DFT results

| compound | case | functional | remark | molecular ΔE_ads (negative for binding) [eV] |
|---|---|---|---|---|
| AlN(0001), with NH2 on three in four of the top Al atoms and NH3 on the rest, carrying the product of RuCpEt(CO)2 → Ru(C5H5)Et(CO)* + CO | H2 adsorbed, 1.00 nm² cell | ωB97M-V//r²SCAN+rVV10 | not checked against measurements; the polar slab has an unscreened field; the precursor's own reaction is doubtful | -0.10 |
| clean NiSi(010) (Pnma setting, b the shortest axis) | bis(ethylcyclopentadienyl)ruthenium adsorbed on a full inhibitor layer of (dimethylamino)trimethylsilane (bound by SiMe3(NMe2) → SiC5H14N* + ½ H2; 0.9 per nm²), 1.13 nm² cell | r²SCAN+rVV10 | not checked against measurements; the slab has a lower form | -1.16 |